Calculated properties

Nb$_{6}$InS$_{8}$ [P3] / GGA-PBEsol / near-Fermi-level density of states (DOS, window half-width ≈ 0.4 eV) 0.332 states/eV per atom
Zr$_{5}$FeSb$_{3}$ [P6$_{3}$/mcm], bismuth dopant on an antimony site, 1-in-12 replacement / HSE06 / near-Fermi-level density of states (DOS, window half-width ≈ 0.4 eV) 0.487 states/eV per atom / spin polarisation near the Fermi level 10.71 %
ScTiIr [P31m], manganese dopant on a titanium site, 1-in-9 replacement / r²SCAN / near-Fermi-level density of states (DOS, window half-width ≈ 0.4 eV) 0.936 states/eV per atom / spin polarisation near the Fermi level -1.49 % / total magnetization of the cell 1.226 μ_B / highest spin moment of any atom 3.879 μ_B
Cu$_{2}$HgGeSe$_{2}$Te$_{2}$ [C2] / HSE06 / near-Fermi-level density of states (DOS, window half-width ≈ 0.4 eV) 0.023 states/eV per atom
Zr$_{6}$RuTeSe [P$\bar{6}$] / AM05 / near-Fermi-level density of states (DOS, window half-width ≈ 0.4 eV) 0.799 states/eV per atom / formation energy referenced to the P$\bar{6}$2m phases of Zr$_{6}$RuTe$_{2}$ and Zr$_{6}$RuSe$_{2}$ -0.639 meV atom⁻¹
Ir$_{4}$In$_{3}$Sn$_{3}$ [P2/m] / LDA / near-Fermi-level density of states (DOS, window half-width ≈ 0.4 eV) 0.400 states/eV per atom
Pd3Au8 [C2/m], neutral Au interstitial, 33-atom cell / HSEsol / near-Fermi-level density of states (DOS, window half-width ≈ 0.4 eV) 0.238 states/eV per atom
YCdAl [Cmcm] / r²SCAN / near-Fermi-level density of states (DOS, window half-width ≈ 0.4 eV) 0.558 states/eV per atom
Fe$_{4}$PtPd$_{2}$Ni$_{3}$ [P4mm] / LDA / near-Fermi-level density of states (DOS, window half-width ≈ 0.4 eV) 0.969 states/eV per atom / spin polarisation near the Fermi level -41.95 % / highest spin moment of any atom 2.743 μ_B
CrFeNi$_{6}$ [P4/mmm] / r2SCAN+rVV10 / near-Fermi-level density of states (DOS, window half-width ≈ 0.4 eV) 0.855 states/eV per atom / spin polarisation near the Fermi level 14.09 % / highest spin moment of any atom 3.207 μ_B
UPdSb2 [P4/nmm], Pb substituting for Sb (4-fold site), 1 in 16 / r²SCAN / near-Fermi-level density of states (DOS, window half-width ≈ 0.4 eV) 0.714 states/eV per atom / spin polarisation near the Fermi level -3.71 % / total magnetization of the cell 0.344 μ_B / highest spin moment of any atom 2.300 μ_B
Sc$_{7}$Si$_{2}$Te$_{2}$ [Imm2], aluminum dopant on a silicon site, 1-in-6 replacement / HSE06 / near-Fermi-level density of states (DOS, window half-width ≈ 0.4 eV) 0.616 states/eV per atom
La$_{2}$GaAl$_{7}$ [P4mm] / HSE06 / near-Fermi-level density of states (DOS, window half-width ≈ 0.4 eV) 0.394 states/eV per atom
TiVWMn [F$\bar{4}$3m], lithium dopant on a manganese site, 1-in-8 replacement / GGA-PBEsol / near-Fermi-level density of states (DOS, window half-width ≈ 0.4 eV) 1.132 states/eV per atom
Sn3Ge4Si5 [Cm], Sb substituting for Sn (next to 2 Ge, 1 Si and 1 Sn), 1 in 6 / HSE06 / near-Fermi-level density of states (DOS, window half-width ≈ 0.4 eV) 0.186 states/eV per atom
Nb$_{5}$Te$_{4}$ [I4/m], phosphorus dopant on a tellurium site, 1-in-12 replacement / r²SCAN / near-Fermi-level density of states (DOS, window half-width ≈ 0.4 eV) 0.567 states/eV per atom